First-principles data

When a neutral missing oxygen atom (site 2 of 2) in Ca₂VO₃ (#71) (36-atom cell, from the pure elements) is calculated with r2SCAN+D3(BJ) (remark: doubtful: it includes the strain energy of another functional's geometry), the formation enthalpy is 6.70 eV.

When a neutral Bi vacancy in Sr2ZnAsBi (Cmc21) (30-atom cell, from the pure elements) is calculated with optB88-vdW (remark: doubtful: it includes the strain energy of another functional's geometry), the formation enthalpy is 2.30 eV.